First-principles data

| Crystal | Case | Method | Remark | Fermi energy relative to the Si VBM at which charge states +2 and +1 are equally stable [eV] | Fermi energy relative to the Si VBM at which charge states +2 and 0 are equally stable [eV] | Fermi energy relative to the Si VBM at which charge states +1 and 0 are equally stable [eV] |
|---|---|---|---|---|---|---|
| O vacancy with added 2 H near the interface of SiO2 on Si(001) (model 3) | z = 0.3 Å into Si, with z = 0 at interface 1 | TASK | one site in one model; one charge is only metastable; the same calculation in HSE06 missed its lab check | -0.01 | -0.94 | -1.88 |